Computed values

According to r²SCAN+rVV10, the reaction Al-O + H2 → Al-H + H-O of one molecule with one Al-O bond in Al3O3N with an amorphous structure (at one 1.74 Å bond picked for a low transition state, with the attacked Al bonded to 3 O and 1 N, and the leaving O to 3 Al at angles of 117° and 126° to the bond, in the product) (remark: a learned potential made the glass; other bonds change too; the attacked bond doesn't fully break) has a net Bader charge of the aluminum atom under attack of 2.47 e, a q_Bader(leaving O) of -1.55 e, a net atomic charge of the molecule's attacking H from Bader analysis of -0.78 e and a q_Bader(transferred H) of 0.65 e. According to r²SCAN+rVV10, the reaction Al-O + H2 → Al-H + H-O of one molecule with one Al-O bond in amorphous LaAlO3 (at one 1.76 Å bond picked as typical, with the attacked Al bonded to 4 O, and the leaving O to 2 Al and 1 La at angles of 113° and 125° to the bond, in the product) (remark: a learned potential made the glass; other bonds change too; the attacked bond doesn't fully break) has a net Bader charge of the aluminum atom under attack of 2.46 e, a q_Bader(leaving O) of -1.53 e, a net atomic charge of the molecule's attacking H from Bader analysis of -0.70 e and a q_Bader(transferred H) of 0.63 e.